Computed values

amorphous InGaZnO₄ cooled from the melt at 3 K/ps, O atom (neighbours Ga at 1.79 Å (which has 3 O), Ga at 1.88 Å (5 O), In at 2.26 Å (6 O); 3.21 Å from the defect) at an O vacancy (charge +1; the missing O was bonded to 2 Ga and 2 Zn; nearest metals Ga at 1.8 Å, Zn at 2.0 Å, Zn at 2.3 Å, Ga at 2.4 Å and Ga at 3.6 Å) / HSE06 on r2SCAN geometries (remark: a learned potential made the glass; this form is never the stable one in HSE06) / Ns↑ − Ns↓ in the atom's PAW sphere: 0.006 electrons / np↑ − np↓ within the atomic PAW sphere: 0.046 electrons
amorphous mixed oxide of indium, gallium and zinc in the atomic proportions 1:3:2, In atom (neighbours O at 2.07, 2.07, 2.12, 2.18 and 2.21 Å; nearest metal Zn at 3.03 Å; 4.06 Å from the defect) at an O vacancy (charge +1; the missing O was bonded to 2 In, 1 Ga and 1 Zn; nearest metals In at 1.7 Å, Ga at 1.8 Å, Zn at 2.6 Å, In at 2.6 Å and Ga at 3.7 Å) / LAK on r2SCAN geometries (remark: a learned potential made the glass; this form is never the stable one in HSE06) / Ns↑ − Ns↓ in the atom's PAW sphere: -0.001 electrons / np↑ − np↓ within the atomic PAW sphere: -0.002 electrons / on-site d spin population (PAW sphere): 0.001 electrons
amorphous mixed oxide of indium, gallium and zinc in the atomic proportions 1:1:2, In atom (neighbours O at 2.03, 2.13, 2.22, 2.23, 2.28 and 2.31 Å; nearest metal Zn at 3.14 Å; 4.95 Å from the defect) at an O vacancy holding one H (charge 0; as H on metal; the missing O was bonded to 3 In and 1 Zn; nearest metals Zn at 1.9 Å, In at 2.2 Å, In at 2.8 Å, In at 3.4 Å and Zn at 3.8 Å) / LAK on r2SCAN geometries (remark: a learned potential made the glass; this form is never the stable one in HSE06) / Ns↑ − Ns↓ in the atom's PAW sphere: 0.001 electrons / np↑ − np↓ within the atomic PAW sphere: 0.000 electrons / on-site d spin population (PAW sphere): 0.000 electrons
amorphous mixed oxide of indium, gallium and zinc in the atomic proportions 1:2:1, Ga atom (neighbours O at 1.83, 1.85, 1.85 and 1.85 Å; nearest metal In at 2.99 Å; 2.72 Å from the defect) at interstitial H (charge 0; as H on metal; nearest metals Zn at 1.9 Å, Ga at 2.7 Å, Ga at 3.0 Å, Ga at 3.2 Å and Zn at 3.4 Å) / LAK on r2SCAN geometries (remark: a learned potential made the glass; the structure isn't a minimum in HSE06; this form is never the stable one in HSE06) / Ns↑ − Ns↓ in the atom's PAW sphere: -0.001 electrons / np↑ − np↓ within the atomic PAW sphere: -0.002 electrons / on-site d spin population (PAW sphere): 0.001 electrons
amorphous mixed oxide of indium, gallium and zinc in the atomic proportions 3:1:1, O atom (neighbours In at 2.03 Å (which has 4 O), In at 2.08 Å (4 O), In at 2.16 Å (6 O); 3.47 Å from the defect) at an O vacancy (charge +1; the missing O was bonded to 3 In and 1 Ga; nearest metals Ga at 1.7 Å, In at 2.2 Å, In at 2.5 Å, In at 2.9 Å and In at 3.4 Å) / LAK on r2SCAN geometries (remark: a learned potential made the glass; this form is never the stable one in HSE06) / Ns↑ − Ns↓ in the atom's PAW sphere: 0.006 electrons / np↑ − np↓ within the atomic PAW sphere: 0.066 electrons
Ga₂O₃ with an amorphous structure, O atom (neighbours Ga at 1.84 Å (which has 4 O), Ga at 1.85 Å (4 O), Ga at 2.09 Å (4 O); 2.84 Å from the defect) at an O vacancy holding one H (charge 0; as H on metal; the missing O was bonded to 3 Ga; nearest metals Ga at 1.8 Å, Ga at 1.8 Å, Ga at 2.5 Å, Ga at 3.1 Å and Ga at 3.4 Å) / LAK on r2SCAN geometries (remark: a learned potential made the glass; this form is never the stable one in HSE06) / Ns↑ − Ns↓ in the atom's PAW sphere: 0.010 electrons / np↑ − np↓ within the atomic PAW sphere: 0.054 electrons